Calculated properties

compound & space group & case & theory & remark & result \\
\hline
InAs & No. 216 & Sc_In at the (111) intrinsic stacking fault, charge 0 & PBEsol on rescaled r2SCAN geometries (VASP) & not checked against measurements & segregation energy at the site closest to the fault plane (negative = bound) -0.078 eV \\
RuAl & No. 221 & iron on a ruthenium site at an antiphase domain boundary lying on (110), with a shift of 1/2[1-11], after sliding sideways from the ideal structure & PBEsol on r2SCAN geometries & not checked against measurements; this method finds another magnetic state & segregation energy at the site closest to the fault plane (negative = bound) 0.021 eV; segregation energy at the lowest-energy site near the fault (negative = bound) -0.020 eV \\
Ir & No. 225 & Pb_Ir at the (111) intrinsic stacking fault & RPBE on r2SCAN geometries & not checked against measurements & segregation energy at the site closest to the fault plane (negative = bound) -0.269 eV \\
Sn in place of one Si atom 3.1 Å below the Ni-terminated δ-Ni2Si(100) surface & - & axes b < a < c & rev-vdW-DF2 & this method missed its lab check on pure metals & segregation energy ΔE_seg referenced to a like site 3.5 Å beneath the surface (negative values favour this site) 0.07 eV \\
Ru & No. 194 & Ru-site Cd at the energy barrier top for 1/3[-12-10] shear on (10-10) & DFT-r2SCAN & not checked against measurements; the reference site may not be converged & segregation energy at the site closest to the fault plane (negative = bound) -0.725 eV \\
SiC & No. 186 & Se_Si at the (0001) double Shockley stacking fault (2SSF) of type (6,2), 4H polytype, Zhdanov numbers counted towards the Si face, charge 0 & HSE06 on r2SCAN geometries (VASP) & not checked against measurements; a lower structure may be missing & E_seg (site nearest the SF plane vs. bulk k site, negative = bound) 0.040 eV; ΔE_seg (most stable site near the fault vs. bulk cubic site, < 0 if bound) 0.026 eV \\
GaSb & No. 216 & Ge_Sb at the (111) intrinsic stacking fault, charge -1 & HSE06 on r2SCAN geometries & not checked against measurements & dopant segregation energy at the site closest to the fault plane, taken from the side of the polar fault with the lower dopant energy, negative values meaning segregation is favored 0.054 eV; dopant segregation energy at the most favorable site near the fault, taken from the side of the polar fault with the lower dopant energy, negative values meaning segregation is favored 0.030 eV \\
Cu & No. 225 & Cu-site Cd at the energy barrier top for 1/2[1-10] shear on (110) & RPBE on r2SCAN geometries & not checked against measurements & segregation energy at the site closest to the fault plane (negative = bound) -0.116 eV \\
GaN & F-43m & Ti on Ga's site at the intrinsic stacking fault on (111), charge +1 & DFT-r2SCAN & not checked against measurements & dopant segregation energy at the site closest to the fault plane, taken from the side of the polar fault with the lower dopant energy, negative values meaning segregation is favored 0.032 eV; dopant segregation energy at the most favorable site near the fault, taken from the side of the polar fault with the lower dopant energy, negative values meaning segregation is favored -0.027 eV \\
one boron atom incorporated on the tantalum sublattice of TaSi2 at 0.8 Å below the silicon-terminated (10-12) face & - & B relaxes off the site & BEEF-vdW on rescaled rev-vdW-DF2 geometries & the same calculation in rev-vdW-DF2 missed its lab check on pure metals; a host atom moved far off its site; metastable, as the impurity lies lower away from the site; reference state: metastable, as the impurity lies lower away from the site & segregation energy ΔE_seg referenced to a like site 4.2 Å beneath the surface (negative values favour this site) -1.69 eV \\
Si & Fd-3m & Zr on Si's site at the coherent twin boundary on (111), charge 0 & PBEsol on rescaled r2SCAN geometries (VASP) & not checked against measurements; a lower structure may be missing & segregation energy at the site closest to the fault plane (negative = bound) 0.312 eV; segregation energy at the lowest-energy site near the fault (negative = bound) -0.577 eV \\
Nb & Im-3m & Mg on Nb's site at the top of the slip by 1/2[1-11] on (110) & DFT-r2SCAN & not checked against measurements & segregation energy at the site closest to the fault plane (negative = bound) -0.076 eV; Δγ per 1% of sites (dilute random solution estimate) 2.3 mJ/m² \\